Simulation summary

When gaseous WCl3Br2 (name: dibromotrichlorotungsten) is calculated with PBE0-D3(BJ)//ωB97X-D3(BJ) (remark: not checked against measurements), the vertical ionisation energy (VIE) is 8.48 eV, the IE_ad is 8.36 eV, the vertical electron affinity (VEA) is 3.07 eV, the electron affinity E(optimized neutral) − E(optimized anion) is 3.41 eV and the first VDE of the corresponding monoanion is 3.56 eV.

We ran PW6B95-D3(BJ)//ωB97X-D3(BJ) on the gas-phase silylation reaction SnCl4 + SiH2Cl2 → Sn(SiHCl2)Cl3 + HCl (remark: not checked against measurements) and found that its enthalpy of reaction at 298 K is 43.4 kJ/mol.